{"formula": "BiV3O9", "sg": "C2221", "xc": "r2SCAN meta-GGA", "hole mass (along a) [m_e]": 2.0, "hole mass (along b) [m_e]": 2.6, "hole mass (along c) [m_e]": 32}
{"formula": "C2H9MnNO7P2", "sg": "Cc", "xc": "r2SCAN+U+rVV10", "hole mass (along b) [m_e]": 37}